Simulation summary

compound & symmetry & system & method & remark & result \\
\hline
Mg$_2$Cd$_5$Te$_7$ & R3m & - & r²SCAN & - & lattice parameter a 4.621 Å; unit-cell edge length c 79.08 Å \\
YLuNBi & P4/nmm & - & MACE-MPA-0 (machine-learned potential) & - & V/N 23 Å^3/atom \\
W$_{2}$V$_{2}$S$_{5}$Te$_{3}$ & #6 & - & SCAN+rVV10 & - & near-Fermi-level density of states (DOS, window half-width ≈ 0.4 eV) 0.494 states/eV per atom \\
TaCo$_2$B$_4$ (001) surface & Immm & slab thickness = 12.4 Å & LDA & doubtful: it includes the strain energy of another functional's geometry & specific surface energy 3.1 J/m² \\
IrB & - & (100) thin film, ~8 Å thick, outermost Ir replaced by Pt & r²SCAN & - & near-Fermi-level density of states (DOS, window half-width ≈ 0.2 eV) 0.322 states/eV per atom \\
Fr3KBr3Cl & Amm2 & - & PBEsol & - & electron band mass 0.34 m₀ \\
PdFeCl4 & I-4 & neutral Fe-on-Pd antisite, 24-atom cell, from the pure elements & SCAN & doubtful: it includes the strain energy of another functional's geometry & formation energy -0.7 eV \\
CdSnP$_2$ chalcopyrite & - & magnesium-for-tin substitution, on 1 of 8 sublattice sites & GAM & - & substitution energy 1.8 eV \\